Computed values

| Formula | Space group | System | Method | Length of the most stretched Cu–Cu bond at 0% tensile strain [Å] | Length of the most stretched Cu–Cu bond at 1% tensile strain [Å] | Length of the most stretched Cu–Cu bond at 2.5% tensile strain [Å] | Length of the most stretched Cu–Cu bond at 5% tensile strain [Å] | Length of the most stretched Cu–Cu bond at 7.5% tensile strain [Å] |
|---|---|---|---|---|---|---|---|---|
| Cu | Fm-3m | under [211] uniaxial tensile stress | DFT-r2SCAN | 2.527 | 2.543 | 2.568 | 2.611 | 2.656 |